First-principles data

crystal  symmetry  case  theory  remark  surface energy [J m⁻²]
half-Heusler HfPtPb(110) surface  F-43m, no. 216  t_film = 11.3 Å  vdW-DF-C09  doubtful: it includes the strain energy of another functional's geometry  1.85
α-V2O5(100) surface  Pmmn, no. 59  t_film = 7.1 Å  vdW-DF3-opt2  doubtful: it includes the strain energy of another functional's geometry  0.57
Mn2CoZn(110) surface  F-43m, no. 216  t_film = 6.0 Å  DFT (PBEsol)  doubtful  2.54
Ir2NiO6(101) surface  P4_2/mnm, no. 136  t_film = 8.0 Å  BEEF-vdW  doubtful: it includes the strain energy of another functional's geometry  1.91
Au6AgIn3(010) surface  P2_1/m, no. 11  t_film = 4.6 Å  rev-vdW-DF2  doubtful: it includes the strain energy of another functional's geometry  0.80
SbGaS2Te(010) surface  Cc, no. 9  t_film = 13.9 Å  N12  doubtful: it includes the strain energy of another functional's geometry  0.01
Pd2Au3CuSn6(110) surface  C2/m, no. 12  t_film = 12.3 Å  DFT (r2SCAN)  -  0.87
Hf3TaMn4(110) surface  P4/mmm, no. 123  t_film = 4.4 Å  DFT (r2SCAN)  doubtful  1.83
BaI4(100) surface  P-1, no. 2  t_film = 11.5 Å  PET-OMAD-S (machine-learned potential)  -  0.14
YCu4Zn2  I4/mmm  (100) surface, 12.7 Å film  HISS  doubtful: it includes the strain energy of another functional's geometry  1.38
La3Pd6Zn2Al(10-10) surface  P-3m1, no. 164  t_film = 14.7 Å  PET-OMAD-S (machine-learned potential)  -  0.75
Co4CuGa5  P4/mmm  (110) surface, 6.0 Å film  DFT (r2SCAN)  doubtful  1.39
alpha-FeSi2(001) surface  -  t_film = 15.3 Å  TM  doubtful: it includes the strain energy of another functional's geometry  2.43
RuBiAs  P21/c  (010) surface, 6.4 Å film  SevenNet-0 (machine-learned potential)  -  0.74
BaIrRhCu(11-20) surface  R3m, no. 160  t_film = 6.5 Å  DFT (PBEsol)  -  1.49
TiTaNbRu3  P4mm  (110) surface, 4.3 Å film  vdW-DF2  doubtful: it includes the strain energy of another functional's geometry  1.83
half-Heusler ZrNiGe(110) surface  -  t_film = 8.2 Å  DFT (r2SCAN)  -  2.27
LaAg2Sn(11-20) surface  P6_3/mmc, no. 194  t_film = 11.9 Å  SOGGA  doubtful: it includes the strain energy of another functional's geometry  1.09
Ta2Co3Sn  P63/mmc  (10-10) surface, 12.9 Å film  hybrid DFT (HSE06)  doubtful: it includes the strain energy of another functional's geometry  2.82
Mg3Au2In(110) surface  P4/mmm, no. 123  t_film = 9.4 Å  PET-MAD-S 1.6 (machine-learned potential)  -  0.82
Sc6Se5S(010) surface  C2/m, no. 12  t_film = 17.1 Å  DFT (r2SCAN)  -  0.84
CuInSn(101) surface  P4_2/mmc, no. 131  t_film = 3.6 Å  r2SCAN+SOC  doubtful: it includes the strain energy of another functional's geometry  0.60
Pd3Cu(0001) surface  P6_3/mmc, no. 194  t_film = 11.1 Å  hybrid DFT (HSE06)  doubtful: it includes the strain energy of another functional's geometry  1.23
YPd5Al2  I4/mmm  (100) surface, 8.2 Å film  DFT (PBEsol)  -  1.72
Mg3SnSe4(100) surface  I-42m, no. 121  t_film = 6.1 Å  MS0  doubtful: it includes the strain energy of another functional's geometry  0.70
Sc3RuPt2  P-3m1  (10-10) surface, 7.9 Å film  DFT (PBEsol)  -  1.77
Pd4CuAl3(110) surface  P4/mmm, no. 123  t_film = 8.6 Å  DFT (r2SCAN)  -  1.40
BaScZn2(110) surface  P4/mmm, no. 123  t_film = 7.5 Å  DFT (r2SCAN)  -  0.69
CaMnRuGe2  I-4m2  (100) surface, 4.0 Å film  DFT (r2SCAN)  doubtful: it includes the strain energy of another functional's geometry  1.37
CrPdAs  Pnma  (001) surface, 3.8 Å film  hybrid DFT (HSE06)  doubtful: it includes the strain energy of another functional's geometry  1.11
Rh2NiAl3(110) surface  P4/mmm, no. 123  t_film = 8.4 Å  r2SCAN+SOC  doubtful: it includes the strain energy of another functional's geometry  1.85
La3Ir(100) surface  Pnma, no. 62  t_film = 7.3 Å  DFT (PBEsol)  -  1.03